Simulation summary

Formula, Symmetry, Method, Result
Ca3Ni6PtC2, R-3m, r²SCAN, asymmetry parameter η of the Ni EFG tensor 0.00; V_zz(Pt) -33.2 ×10²¹ V/m²; asymmetry parameter η of the Pt EFG tensor 0.00
Co5Pt6Cu, Cmmm, r²SCAN, asymmetry parameter η of the Cu EFG tensor 0.10
Pd2Pt4Cu, C2/m, r²SCAN, asymmetry parameter η of the Pd EFG tensor 0.02
Pd3Ag2Au4, C2/m, r²SCAN, asymmetry parameter η of the Ag EFG tensor 0.14
Rb2BiAuCl6, P1, r2SCAN+rVV10, asymmetry parameter η of the Bi EFG tensor 0.69; V_zz(Au) -37.4 ×10²¹ V/m²; asymmetry parameter η of the Au EFG tensor 0.15
InAsTe3, P21/m, r2SCAN+rVV10, asymmetry parameter η of the In EFG tensor 0.01
Pd4Pt4Sb, I4/mmm, r²SCAN, asymmetry parameter η of the Pd EFG tensor 0.29; V_zz(Pt) 6.85 ×10²¹ V/m²; asymmetry parameter η of the Pt EFG tensor 0.14
Pd5AgAu2, Pbam, r²SCAN, asymmetry parameter η of the Ag EFG tensor 0.30; V_zz(Au) -1.88 ×10²¹ V/m²; asymmetry parameter η of the Au EFG tensor 0.40; Au quadrupolar coupling magnitude 24.8 MHz; highest-frequency Au NQR line 12.7 MHz
BaPt2Si4, I4/mmm, r²SCAN, asymmetry parameter η of the Si EFG tensor 0.31
PdPtCu2, Cmmm, r²SCAN, asymmetry parameter η of the Pd EFG tensor 0.71; V_zz(Pt) -1.92 ×10²¹ V/m²; asymmetry parameter η of the Pt EFG tensor 0.62
FePt2Cu, Pmmm, r²SCAN, asymmetry parameter η of the Fe EFG tensor 0.10; V_zz(Pt) 12.6 ×10²¹ V/m²; asymmetry parameter η of the Pt EFG tensor 0.12
AgPdIrO4, Imma, r²SCAN, asymmetry parameter η of the Ag EFG tensor 0.29; V_zz(Ir) 26.7 ×10²¹ V/m²; asymmetry parameter η of the Ir EFG tensor 0.80; Ir quadrupolar coupling magnitude 527 MHz; highest-frequency Ir NQR line 291 MHz